Simulation summary

r2SCAN+rVV10 predicts that W2CrSe4Te2 (P3m1) (remark: not the ground state; doubtful) has a formation energy from the elements of -0.39 eV/atom.
HSE06 predicts that Tl6WO12 (R-3) (on the lattice of La6WO12) has a computed min. direct gap of 1.361 eV.
LDA+U gives MgO3Si (C2/m) a computed min. direct gap of 4.895 eV. As measured, MgO3Si (enstatite, Pbca) has a band gap of 8.8 eV (300 K, normal-incidence specular reflectance).
LDA predicts that BrGa2ITe2 (Cm) has a cell volume per atom of 31.9 Å3/atom.
HSE06 predicts that Ag3Hg2In3Te8 (P-4) has a cell volume per atom of 34.5 Å3/atom.
PBEsol gives Ca2N4TiZr (P4mm) a cell volume per atom of 14.4 Å3/atom.
r2SCAN predicts that MoNb2Ru (Fm-3m) has a lattice constant a of 6.376 Å, a ρ_calc of 9.809 g cm⁻³ and an average nearest-neighbor distance of 2.761 Å.
B1WC gives CaKNaSn (F-43m) a computed min. direct gap of 1.780 eV.